- BaCuGaSn2 [I4mm]: WC D(E) averaged from about 0.2 eV below to about 0.2 eV above EF 0.331 states/eV per atom